When a Mo-for-Hf substitution in CHfN3Zr3 [Pmmm] (1 in 4) is calculated with r2SCAN meta-GGA, the lattice constant a is 3.245 Å, the lattice constant b is 4.589 Å, the lattice constant c is 6.506 Å, the mean distance from the doped site to its 6 nearest neighbours is 2.335 Å and the change in volume per atom is -0.805 %.